Simulation summary

Zn replacing Al near the interface of an amorphous Al$_{2}$O$_{3}$ layer on amorphous InGa$_{3}$Zn$_{2}$O$_{8}$, 0.7 Å deep in the a-Al$_{2}$O$_{3}$ layer measured from interface 1, bonded to 6 O by TASK (remark: one site in one model; one charge is only metastable; involves a charge at which the stack's own anions bond to each other; not converged with the cell's size; the same calculation in HSE06 missed its lab check) -> (+1/0) charge transition level above the a-InGa$_{3}$Zn$_{2}$O$_{8}$ VBM -1.08 eV